With RPBE//rev-vdW-DF2, we obtain for an adlayer of CH3O on Al-terminated θ-CuAl2(001) (1.46 nm² cell) (remark: not checked against measurements; the surface itself rearranges) a coverage-dependent average formation energy per adsorbate, θ = 5.5 nm⁻², relative to CH4, H2O and H2 in the gas phase of 0.33 eV and a coverage-dependent average formation energy per adsorbate, θ = 8.2 nm⁻², relative to CH4, H2O and H2 in the gas phase of 0.45 eV.